First-principles data

With DFT-HSE06, we obtain for Os substituting for W in free-standing monolayer 2H-WSe2 a most stable charge with Fermi level in mid gap of 0.00 e, a highest stable charge of 1 e and a lowest stable charge of -1 e.
With DFT-HSE06, we obtain for Br adsorbed on free-standing single-layer h-BN a most stable charge with Fermi level in mid gap of -1 e, a highest stable charge of 0.00 e and a lowest stable charge of -1 e.
With DFT-HSE06, we obtain for Cr interstitial impurity inside a free-standing trigonal-prismatic (2H) MoTe2 monolayer a most stable charge with Fermi level in mid gap of 0.00 e, a highest stable charge of 1 e and a lowest stable charge of -1 e.
Calculations on Sc on Mo's site in free-standing monolayer 2H-MoS2 with r²SCAN+rVV10 (remark: a further charge may be stable) yield a most stable charge with Fermi level in mid gap of -1 e.
Calculations on In on Se's site in free-standing monolayer InSe with dielectric-dependent range-separated hybrid r²SCAN (remark: a further charge may be stable; a charge is only barely stable) yield a most stable charge with Fermi level in mid gap of 0.00 e, a highest stable charge of 2 e and a lowest stable charge of -1 e.
With rev-vdW-DF2, we obtain for substitutional defect C_S in an unsupported 1T-HfS2 sheet one monolayer thick a most stable charge with Fermi level in mid gap of 0.00 e.
Calculations on Ta on Mo's site beside an adatom of H in free-standing monolayer 2H-MoSe2 with DFT-HSE06 yield a most stable charge with Fermi level in mid gap of 0.00 e, a highest stable charge of 0.00 e and a lowest stable charge of -1 e.
Calculations on Mo substituting for W in free-standing monolayer 2H-WS2 with dielectric-dependent range-separated hybrid r²SCAN yield a most stable charge with Fermi level in mid gap of 0.00 e and an only stable charge of 0.00 e.
With DFT-HSE06, we obtain for substitutional defect Mo_Zr in an unsupported 1T-ZrSe2 sheet one monolayer thick a most stable charge with Fermi level in mid gap of -1 e, a highest stable charge of 0.00 e and a lowest stable charge of -1 e.
With DFT-HSE06, we obtain for tellurium adatom on a single layer of GaTe in vacuum, with no substrate (remark: a charge is only barely stable) a most stable charge with Fermi level in mid gap of 0.00 e, a highest stable charge of 1 e and a lowest stable charge of 0.00 e.
With r²SCAN+rVV10, we obtain for substitutional defect C_Se in an unsupported 1T-PtSe2 sheet one monolayer thick a most stable charge with Fermi level in mid gap of 0.00 e.
Calculations on sulfur adatom on free-standing single-layer 1T-PtS2 with rev-vdW-DF2 yield a most stable charge with Fermi level in mid gap of 0.00 e.
Calculations on an extra Cl atom on the surface of free-standing puckered monolayer SnSe with DFT-HSE06 yield a most stable charge with Fermi level in mid gap of -1 e, a highest stable charge of 1 e and a lowest stable charge of -1 e.
With rev-vdW-DF2, we obtain for nickel adatom on a single layer of GaSe in vacuum, with no substrate a most stable charge with Fermi level in mid gap of 0.00 e.